First-principles data

We ran PBE on the (001) surface of W2Re (Fmmm, no. 69) (6.6 Å film) and found that its electron work function is 5.0 eV.

When the (11-20) surface of HfZr (P-6m2, no. 187) (4.8 Å film) is calculated with PBEsol, the electron work function is 3.4 eV.

When the (11-20) surface of CoCu (P-6m2, no. 187) (8.6 Å film) is calculated with PBEsol, the electron work function is 4.6 eV.

We ran PBE on the (11-20) surface of CoFe (P-6m2, no. 187) (6.1 Å film) and found that its electron work function is 3.3 eV.

When the (010) surface of Ti2CN (Cmmm) (10.6 Å film) is calculated with PBEsol, the electron work function is 3.5 eV.

Experiment gives the (100) surface of Sn (I41/amd) a work function of 4.4 eV ((100) face). We ran LDA on the (100) surface of β-Sn (I41/amd) (14.6 Å film) and found that its electron work function is 4.5 eV.

When the (001) surface of ZnAl2 (Immm, no. 71) (4.2 Å film) is calculated with PBE+D3, the electron work function is 4.3 eV.

When the (010) surface of TaNbP4 (Cm, no. 8) (9.9 Å film) is calculated with PBE, the electron work function is 4.5 eV.